{"formula": "rhombohedral Mg₂Zn₃S₅", "sg": "#160", "xc": "HSE06", "calculated band gap [eV]": 3.51}
{"formula": "triclinic H₂InBr₅", "sg": "#1", "xc": "GW (G0W0@r2SCAN)", "calculated band gap [eV]": 5.38}